DFT results

We ran ωB97X-D3(BJ) on gaseous Al(allyl)Me2⁺ (doublet, cation of: (allyl)dimethylaluminium) and found that its Hirshfeld charge of the aluminum atom is 0.65 e, its Hirshfeld charge of the allyl group is 0.50 e, its Hirshfeld charge per methyl ligand is -0.08 e, its Hirshfeld spin density on Al is 0.10, its Hirshfeld spin population on the allyl ligand is 0.89 and its Hirshfeld spin population on each methyl ligand is 0.
We ran ωB97X-D3(BJ) on gaseous AlMe2Cl⁻ (doublet, anion of: chlorodimethylaluminium (DMAC)) and found that its Hirshfeld charge of the aluminum atom is 0.08 e, its Hirshfeld charge per methyl ligand is -0.34 e, its Hirshfeld charge of the chlorine atom is -0.39 e, its Hirshfeld spin density on Al is 0.76, its Hirshfeld spin population on each methyl ligand is 0.09 and its Hirshfeld spin density on Cl is 0.06.
When gaseous AlHI2 (name: hydridodiiodoaluminium) is calculated with ωB97X-D3(BJ), the Hirshfeld charge of the aluminum atom is 0.40 e, the Hirshfeld charge of the hydrogen atom is -0.14 e and the Hirshfeld partial charge on each iodine atom is -0.13 e.
When gaseous AlH2(NHMe)⁺ (doublet, cation of: dihydrido(methylamido)aluminium) is calculated with ωB97X-D3(BJ), the Hirshfeld charge of the aluminum atom is 0.74 e, the Hirshfeld charge q per single-atom H ligand on the central Al is -0.10 e, the Hirshfeld charge on the methylamido ligand is 0.47 e, the Hirshfeld spin density on Al is 0.06, the Hirshfeld spin population ρ$_{spin}$ of each single-atom H substituent on the central Al is 0 and the Hirshfeld spin population on the methylamido ligand is 0.95.
We ran ωB97X-D3(BJ) on gaseous AlBr3(OMe2)⁻ (doublet, in loosely held pieces, anion of: tribromo(dimethyl ether)aluminium) and found that its Hirshfeld charge of the aluminum atom is 0.09 e, its min. signed Hirshfeld charge on one Br atom is -0.35 e, its highest q$_{Hirshfeld}$ among the Br atoms is -0.33 e, its Hirshfeld spin density on Al is 0.70 and its Hirshfeld ρ$_{s}$ per Br atom is 0.09.
When gaseous Al(SiMe3)Cl⁻ (singlet, anion of: chloro(trimethylsilyl)aluminium) is calculated with ωB97X-D3(BJ), the Hirshfeld charge of the aluminum atom is -0.21 e, the Hirshfeld charge on the trimethylsilyl ligand is -0.41 e and the Hirshfeld charge of the chlorine atom is -0.39 e.
When gaseous AlH(PH3)⁺ (doublet, cation of: hydrido(phosphine)aluminium) is calculated with ωB97X-D3(BJ), the Hirshfeld charge of the aluminum atom is 0.60 e, the Hirshfeld net atomic charge of the lone H substituent at the central Al is -0.09 e, the net Hirshfeld charge of the phosphine fragment is 0.49 e, the Hirshfeld spin density on Al is 0.78, the Hirshfeld spin population of the monatomic H ligand on the central Al is 0.11 and the Hirshfeld spin population of the coordinated phosphine is 0.11.
When gaseous Al(SiH3) (name: (silyl)aluminium) is calculated with ωB97X-D3(BJ), the Hirshfeld charge of the aluminum atom is 0.20 e and the Hirshfeld group charge q(silyl) is -0.20 e.
We ran ωB97X-D3(BJ) on gaseous AlMe2(OAc) (name: (acetato)dimethylaluminium) and found that its Hirshfeld charge of the aluminum atom is 0.55 e, its Hirshfeld charge per methyl ligand is -0.19 e and its Hirshfeld charge on the acetato ligand is -0.16 e.
We ran ωB97X-D3(BJ) on gaseous AlClBr2⁺ (doublet, cation of: dibromochloroaluminium) and found that its Hirshfeld charge of the aluminum atom is 0.65 e, its Hirshfeld charge of the chlorine atom is -0.04 e, its Hirshfeld partial charge on each bromine atom is 0.20 e, its Hirshfeld spin density on Al is 0.01, its Hirshfeld spin density on Cl is 0.00 and its Hirshfeld ρ$_{s}$ per Br atom is 0.50.
When gaseous AlH(OH2)⁺ (doublet, cation of: aquahydridoaluminium) is calculated with ωB97X-D3(BJ), the Hirshfeld charge of the aluminum atom is 0.69 e, the Hirshfeld net atomic charge of the lone H substituent at the central Al is -0.08 e, the Hirshfeld charge on the aqua ligand is 0.39 e, the Hirshfeld spin density on Al is 0.81, the Hirshfeld spin population of the monatomic H ligand on the central Al is 0.14 and the Hirshfeld spin population on the aqua ligand is 0.05.
When gaseous Al(iBu) (name: isobutylaluminium) is calculated with ωB97X-D3(BJ), the Hirshfeld charge of the aluminum atom is 0.19 e and the Hirshfeld charge on the isobutyl ligand is -0.19 e.
We ran ωB97X-D3(BJ) on gaseous AlBr3(NCMe)⁺ (doublet, cation of: (acetonitrile)tribromoaluminium) and found that its Hirshfeld charge of the aluminum atom is 0.46 e, its min. signed Hirshfeld charge on one Br atom is -0.09 e, its highest q$_{Hirshfeld}$ among the Br atoms is 0.10 e, its Hirshfeld charge on the acetonitrile ligand is 0.43 e, its Hirshfeld spin density on Al is 0.01 and its lowest Hirshfeld spin population on a single Br atom is 0.00.
We ran ωB97X-D3(BJ) on gaseous AlCl3⁻ (doublet, anion of: aluminium trichloride) and found that its Hirshfeld charge of the aluminum atom is 0.10 e, its Hirshfeld partial charge on each chlorine atom is -0.36 e, its Hirshfeld spin density on Al is 0.76 and its Hirshfeld ρ$_{s}$ per Cl atom is 0.08.
When gaseous AlMe2F⁺ (doublet, cation of: fluorodimethylaluminium) is calculated with ωB97X-D3(BJ), the Hirshfeld charge of the aluminum atom is 0.85 e, the Hirshfeld charge q of the least positively charged methyl ligand is 0.07 e, the maximum Hirshfeld charge on a single methyl ligand is 0.33 e, the Hirshfeld charge of the fluorine atom is -0.24 e, the Hirshfeld spin density on Al is 0.12 and the Hirshfeld spin population per methyl ligand (minimum value) is 0.17.
When gaseous AlCl2(OH)⁺ (doublet, cation of: dichloro(hydroxo)aluminium) is calculated with ωB97X-D3(BJ), the Hirshfeld charge of the aluminum atom is 0.82 e, the Hirshfeld partial charge on each chlorine atom is 0.16 e, the q$_{Hirshfeld}$(OH) is -0.12 e, the Hirshfeld spin density on Al is 0.01, the Hirshfeld ρ$_{s}$ per Cl atom is 0.50 and the spin population (Hirshfeld) of the hydroxido ligand is 0.00.
When gaseous AlMe2(OPh) (name: dimethyl(phenoxo)aluminium) is calculated with ωB97X-D3(BJ), the Hirshfeld charge of the aluminum atom is 0.63 e, the Hirshfeld charge per methyl ligand is -0.18 e and the Hirshfeld charge on the phenoxo ligand is -0.29 e.
When gaseous Al(OH)2 (name: dihydroxoaluminium) is calculated with ωB97X-D3(BJ), the Hirshfeld charge of the aluminum atom is 0.48 e, the net Hirshfeld charge per coordinated OH group is -0.24 e, the Hirshfeld spin density on Al is 0.82 and the Hirshfeld spin population per hydroxo ligand is 0.09.
We ran ωB97X-D3(BJ) on gaseous Al(EtCp)Me2 (name: (ethylcyclopentadienyl)dimethylaluminium) and found that its Hirshfeld charge of the aluminum atom is 0.48 e, its sum of Hirshfeld atomic charges over the ethylcyclopentadienyl ligand is -0.04 e and its Hirshfeld charge per methyl ligand is -0.23 e.
We ran ωB97X-D3(BJ) on gaseous AlH2(AsH3)⁻ (singlet, anion of: (arsine)dihydridoaluminium) and found that its Hirshfeld charge of the aluminum atom is -0.41 e, its Hirshfeld charge q per single-atom H ligand on the central Al is -0.26 e and its Hirshfeld charge on the arsine ligand is -0.08 e.
When gaseous AlBr⁻ (doublet, anion of: aluminium monobromide) is calculated with ωB97X-D3(BJ), the Hirshfeld charge of the aluminum atom is -0.54 e, the Hirshfeld charge of the bromine atom is -0.47 e, the Hirshfeld spin density on Al is 0.92 and the Hirshfeld spin density on Br is 0.08.
We ran ωB97X-D3(BJ) on gaseous AlH(iBu) (name: hydrido(isobutyl)aluminium) and found that its Hirshfeld charge of the aluminum atom is 0.33 e, its Hirshfeld net atomic charge of the lone H substituent at the central Al is -0.17 e, its Hirshfeld charge on the isobutyl ligand is -0.15 e, its Hirshfeld spin density on Al is 0.77, its Hirshfeld spin population of the monatomic H ligand on the central Al is 0.08 and its Hirshfeld spin population on the isobutyl ligand is 0.15.
We ran ωB97X-D3(BJ) on gaseous AlCl2(Me-amd)⁺ (doublet, cation of: dichloro(N,N'-dimethylacetamidinato)aluminium) and found that its Hirshfeld charge of the aluminum atom is 0.51 e, its Hirshfeld partial charge on each chlorine atom is -0.16 e, its Hirshfeld charge on the N,N'-dimethylacetamidinato ligand is 0.81 e, its Hirshfeld spin density on Al is 0.02, its Hirshfeld ρ$_{s}$ per Cl atom is 0.00 and its Hirshfeld spin population on the N,N'-dimethylacetamidinato ligand is 0.97.
We ran ωB97X-D3(BJ) on gaseous Al(allyl)2⁻ (singlet, anion of: bis(allyl)aluminium) and found that its Hirshfeld charge of the aluminum atom is -0.09 e, its least positive Hirshfeld charge on one allyl ligand is -0.47 e and its most positive Hirshfeld charge on one allyl ligand is -0.44 e.
When gaseous AlHCl2⁺ (doublet, cation of: dichlorohydridoaluminium) is calculated with ωB97X-D3(BJ), the Hirshfeld charge of the aluminum atom is 0.80 e, the Hirshfeld charge of the hydrogen atom is 0.20 e, the Hirshfeld partial charge on each chlorine atom is 0.00 e, the Hirshfeld spin density on Al is 0.16, the Hirshfeld spin density on H is 0.69 and the Hirshfeld ρ$_{s}$ per Cl atom is 0.08.
We ran ωB97X-D3(BJ) on gaseous AlCl3(NH3)⁺ (doublet, cation of: amminetrichloroaluminium) and found that its Hirshfeld charge of the aluminum atom is 0.52 e, its min. signed Hirshfeld charge on one Cl atom is -0.12 e, its highest q$_{Hirshfeld}$ among the Cl atoms is 0.08 e, its Hirshfeld charge on the NH3 ligand is 0.45 e, its Hirshfeld spin density on Al is 0.01 and its lowest Hirshfeld spin population on a single Cl atom is 0.00.
We ran ωB97X-D3(BJ) on gaseous AlMe(OtBu) (name: (tert-butoxo)(methyl)aluminium) and found that its Hirshfeld charge of the aluminum atom is 0.39 e, its q$_{Hirshfeld}$(CH₃) is -0.16 e, its q$_{Hirshfeld}$(OtBu) is -0.23 e, its Hirshfeld spin density on Al is 0.76, its Hirshfeld spin on the Me ligand is 0.14 and its Hirshfeld spin on the OC(CH3)3 fragment is 0.10.
When gaseous AlMe2(OAc)⁺ (doublet, cation of: (acetato)dimethylaluminium) is calculated with ωB97X-D3(BJ), the Hirshfeld charge of the aluminum atom is 0.69 e, the Hirshfeld charge q of the least positively charged methyl ligand is 0.00 e, the maximum Hirshfeld charge on a single methyl ligand is 0.29 e, the Hirshfeld charge on the acetato ligand is 0.02 e, the Hirshfeld spin density on Al is 0.12 and the Hirshfeld spin population per methyl ligand (minimum value) is 0.14.
We ran ωB97X-D3(BJ) on gaseous Al(iBu)2⁺ (singlet, cation of: diisobutylaluminium) and found that its Hirshfeld charge of the aluminum atom is 0.66 e and its Hirshfeld charge on each isobutyl ligand is 0.17 e.
When gaseous AlMe2(iPr)⁺ (doublet, cation of: isopropyldimethylaluminium) is calculated with ωB97X-D3(BJ), the Hirshfeld charge of the aluminum atom is 0.69 e, the Hirshfeld charge per methyl ligand is -0.06 e, the Hirshfeld charge of the iPr ligand is 0.44 e, the Hirshfeld spin density on Al is 0.13, the Hirshfeld spin population on each methyl ligand is 0.04 and the Hirshfeld spin population on the isopropyl ligand is 0.79.
When gaseous AlH2Ph⁺ (doublet, cation of: dihydrido(phenyl)aluminium) is calculated with ωB97X-D3(BJ), the Hirshfeld charge of the aluminum atom is 0.64 e, the Hirshfeld charge q per single-atom H ligand on the central Al is -0.12 e, the Hirshfeld charge on the phenyl ligand is 0.60 e, the Hirshfeld spin density on Al is 0.06, the Hirshfeld spin population ρ$_{spin}$ of each single-atom H substituent on the central Al is 0 and the Hirshfeld spin population on the phenyl ligand is 0.93.
When gaseous AlF3(C2H4)⁺ (doublet, in loosely held pieces, cation of: (ethylene)trifluoroaluminium) is calculated with ωB97X-D3(BJ), the Hirshfeld charge of the aluminum atom is 0.93 e, the min. signed Hirshfeld charge on one F atom is -0.25 e, the highest q$_{Hirshfeld}$ among the F atoms is -0.23 e, the Hirshfeld spin density on Al is 0.01, the lowest Hirshfeld spin population on a single F atom is 0.00 and the most positive spin population of an individual fluorine atom from Hirshfeld analysis is 0.04.